Calculated properties

Compound, Symmetry, Method, Bulk modulus [GPa]
Sc2BeSi2, P4/mbm, r2SCAN, 104
Nb2OsB2, No. 127, r2SCAN, 298
half-Heusler YNiBi, -, r2SCAN, 88
CsTlHgF6, No. 149, r2SCAN+rVV10, 25
TiPO3F3, No. 2, r2SCAN+rVV10, 34
SrGd2TlN, P4/mmm, r2SCAN, 70
YRhIn, P-62m, r2SCAN, 107
V3AsN, No. 63, r2SCAN, 158